DFT results

According to r²SCAN, LuAlSi2O7 (C2) has a lattice constant a of 6.453 Å, a lattice constant b of 8.199 Å, a lattice constant c of 4.559 Å, a density of 5.187 g/cm³, a mean distance to the nearest neighbour of 1.694 Å and a β of the conventional cell of 100.7 °.
According to rev-vdW-DF2, RuP (Cmcm) has a theoretical band gap of 0.00 eV.
According to MACE-MPA-0 (machine-learned potential), SnSi3 (C2/m) has a volume of 23.8 Å³/atom.
According to LDA+SOC, V2STe3 (P-3m1) has a density of states within about 0.4 eV of the Fermi level of 0.761 states/eV per atom, a largest spin moment on one atom of 0.692 μB and a largest orbital moment on one atom, in size of 0.040 μB.
At the PET-OMat-S (machine-learned potential) level, MgCdHgS3 (P3m1) shows a shear modulus (Hill average) of 17.13 GPa, a Young's modulus (Hill average) of 46.37 GPa, an elastic constant C11 of 81.52 GPa, an elastic constant C12 of 41.21 GPa, an elastic constant C13 of 36.15 GPa and an elastic constant C33 of 84.58 GPa.
At the LDA level, Ca2PdO4 (Cmmm) shows a shear modulus (Hill average) of 58.65 GPa, a Young's modulus (Hill average) of 150.2 GPa, a Poisson's ratio (Hill average) of 0.280, a longitudinal speed of sound in a polycrystal of 6.632 km/s and a transverse speed of sound in a polycrystal of 3.663 km/s.
At the MACE-MPA-0 (machine-learned potential) level, Rb2Li2ThO4 (C2/m) (remark: without LO-TO splitting) shows a top optical phonon of 538 cm-1.
At the PET-OMat-S (machine-learned potential) level, In2GaN2As (P3m1) shows a volume of 18.4 Å³/atom.
According to TASK, MgHgO2 (R-3m) has a mean electron mass of 0.56 m_e.
According to SCAN+rVV10, Ba2YAlO5 (Imma) (remark: doubtful) has a hole mass (harmonic mean over directions) of 0.828 m_e.
At the LDA level, AlB2P2Sb (P3m1) shows an energy of formation of -0.02 eV/atom.
At the PBEsol level, SiGe4 (R3m) shows a volume of 22.2 Å³/atom.
At the PBEsol level, Al2Te5 (I4/m) shows a theoretical band gap of 1.22 eV.
According to PET-MAD-S 1.6 (machine-learned potential), YCu4Al (F-43m) (remark: without LO-TO splitting) has a top optical phonon of 290 cm-1.
According to HSEsol, YZn2AlSi (Imm2) (remark: without LO-TO splitting) has a top optical phonon of 387 cm-1.
At the PBEsol level, BaCa3Zn2 (P4mm) (on the lattice of BaSr3Zn2) (remark: doubtful) shows a density of states within about 0.2 eV of the Fermi level of 0.961 states/eV per atom.
At the PBEsol level, Ag4Zn2Si2Se7S (P1) shows a bulk modulus of 60 GPa.
At the HSE06 level, ZnCd4Se5 (I-4) shows an energy of formation of -0.79 eV/atom.
At the WC level, ZnPt2Ga (I4/mmm) shows a volume of 14.4 Å³/atom.
According to PBEsol, Zn6Se5O (Pm) (on the lattice of Zn6S5O) has a lowest optical phonon at the zone centre (negative if imaginary) of 10.06 cm⁻¹.
According to PBEsol, wurtz-stannite Ag2ZnSiS4 (+1% biaxial strain in the (001) plane) has a volume of 20.4 Å³/atom.
At the HSE06 level, LiPdAu6 (I4/mmm) shows a theoretical band gap of 0.00 eV.
According to PET-OMAD-S (machine-learned potential), Sc2GaN3 (I4/mmm) (+1% biaxial strain in the (001) plane) has an energy relative to the unstrained cell of 2.265 meV/atom and a mean in-plane stress, positive in tension of 3.289 GPa.
According to mBEEF, MgIn3 (Pm-3m) (remark: doubtful) has a mean Fermi velocity of 13.12 10⁵ m/s.